Computed values

[r2SCAN+U] rhombohedral SrMn2(PO4)2 (R-3): average volume per atom = 11.8 A^3/atom
[DFT (r2SCAN)] cubic Fe2TaGe (Fm-3m): average volume per atom = 13.0 A^3/atom